TlReO4 (space group I41/a); DFT-r2SCAN; mass density: 6.90 g/cc; ΔE vs. competing phases: -171 meV atom⁻¹; atomisation energy per atom: 5.16 eV/atom; vs lab value: TlReO4 (phase not stated): density = 6.89 g/cm³